First-principles data

Crystal & Symmetry & Theory & Remark & E$_{mix}$ (ref. Ba$_{4}$SbSe$_{2}$Br and Pb$_{4}$SbSe$_{2}$Br, both I4/mmm) [meV per atom] \\
\hline
Ba3 Br1 Pb1 Sb1 Se2 & Immm, #71 & PET-OMAD-S (machine-learned potential) & doubtful: the cell and its end members may not have kept one structure & 0.184 \\